Formula & Symmetry & System & Functional & Remark & Result & experiment \\
\hline
trigonal CoRu$_2$Ni & #156 & - & PET-OMat-S (machine-learned potential) & - & formation enthalpy 0.1 eV atom⁻¹ & - \\
monoclinic GeCSi$_6$ & #8 & (100) plane strained biaxially by -2.4% & optB88-vdW & - & mean density of states in a window of roughly ±0.2 eV centred on E$_F$ 0.096 states/eV per atom; E$_{strain}$ 13.77 meV atom⁻¹; mean in-plane stress (negative in compression) -4.978 GPa & - \\
tetragonal Fe$_2$Co$_2$MnNi & #123 & - & AM05 & doubtful: it includes the strain energy of another functional's geometry & formation enthalpy 0.1 eV atom⁻¹ & - \\
rhombohedral CoRuCu$_4$ & #166 & - & PBEsol & - & volume 14 Å^3/atom & - \\
tetragonal NbTaGe$_2$ & #123 & - & PBE & - & C$_{13}$ 45.16 GPa; C$_{33}$ 350.3 GPa; C$_{44}$ 25.53 GPa; Poisson's ratio ν$_H$ in the Hill approximation 0.328; longitudinal wave velocity of the polycrystalline aggregate 4.842 km/s; shear sound speed (polycrystalline) 2.451 km/s & - \\
C11b TaNi$_2$ & - & - & PET-OMat-S (machine-learned potential) & - & wavenumber of the lowest-lying optical phonon at the Brillouin zone centre (negative if imaginary) 165.6 cm^-1 & - \\
cubic Au$_3$NbSe$_4$ & #215 & - & PBE+D3(BJ)-ATM & - & formation enthalpy -0.2 eV atom⁻¹ & - \\
orthorhombic GdLaRu$_4$Si$_4$ & #65 & +1% biaxial (010) strain at constant perpendicular cell length & r2SCAN & - & mean density of states in a window of roughly ±0.2 eV centred on E$_F$ 0.471 states/eV per atom; spin polarization P close to the Fermi level -1.85 %; highest spin magnetic moment among all atomic sites 6.826 μ_B & - \\
CoNiBr$_4$ & - & 2D slab & r2SCAN & - & highest spin magnetic moment among all atomic sites 2.558 μ_B & - \\
hexagonal germanium carbide (GeC) & #194 & at 0.5 GPa & LDA & - & volume 15 Å^3/atom & - \\
Cr2CoGa & Fm-3m & at 6 GPa & PBE & - & unit cell dimension a 5.840 Å; ρ$_{calc}$ 7.757 g/cm^3; mean nearest-neighbour distance 2.529 Å; shortest Co–neighbor distance in the first coordination shell 2.529 Å; longest Co–neighbour distance in the first coordination sphere 2.529 Å; relative volume change -3.485 % & - \\
monoclinic CaLuScTe$_2$Se$_2$ & #10 & - & PBE & doubtful: it includes the strain energy of another functional's geometry & formation enthalpy -1.6 eV atom⁻¹ & - \\
In & I4/mmm & at 2 GPa & PBE & - & ρ$_{calc}$ 7.292 g/cm^3; mean nearest-neighbour distance 3.301 Å; relative volume change -4.762 % & In (I4/mmm) at ambient pressure: density = 7.36 g/cm³ (273 K) \\
monoclinic NbW$_2$Mo$_3$ & #12 & (010) plane strained biaxially by +0.8% & PET-MAD-S 1.6 (machine-learned potential) & - & volume 16 Å^3/atom & - \\
orthorhombic Pt$_3$Ag & #65 & uniaxially strained by -1.5% along [001], zero transverse strain & PBEsol & doubtful & average v$_F$ 4.709 10⁵ m/s & - \\
orthorhombic Zr$_3$N$_2$O$_3$ & #36 & - & LDA & doubtful: it includes the strain energy of another functional's geometry & formation enthalpy -2.9 eV atom⁻¹ & - \\
Sn3Ge5S4Se4 & - & sheet, +1% biaxial strain in its plane & LDA+SOC & doubtful & CBM depth below vacuum 4.2 eV & - \\
rhombohedral MoCoAl$_{10}$ & #148 & (0001) plane strained biaxially by +0.8% & EAM (force field) & doubtful: it relaxed to a cell whose proportions differ from the given one's by over 8% & E$_{strain}$ 0.950 meV atom⁻¹; mean in-plane stress (negative in compression) 1.132 GPa & - \\
orthorhombic Li$_2$CuP & #63 & - & PET-OMat-S (machine-learned potential) & - & wavenumber of the lowest-lying optical phonon at the Brillouin zone centre (negative if imaginary) 90.02 cm^-1 & - \\
orthorhombic GaAlNAs & #25 & +1.5% [100] uniaxial strain & rSCAN & - & E$_{strain}$ 1.705 meV atom⁻¹; uniaxial stress (tension positive) 2.350 GPa & - \\
orthorhombic TiWO$_5$ & #25 & - & SevenNet-0 (machine-learned potential) & - & volume 14 Å^3/atom & - \\
HfZrSe3Te & - & sheet, +1% biaxial strain in its plane & PBEsol & - & E$_{vac}$ − E$_F$ 5.0 eV & - \\
orthorhombic VWSi$_4$ & #65 & +1% [100] uniaxial strain & PBEsol & - & mean density of states in a window of roughly ±0.2 eV centred on E$_F$ 0.329 states/eV per atom; E$_{strain}$ 1.693 meV atom⁻¹; uniaxial stress (tension positive) 4.257 GPa & - \\
trigonal K$_2$Sb$_2$ZrS$_6$ & #147 & - & PBEsol & - & volume 26 Å^3/atom & - \\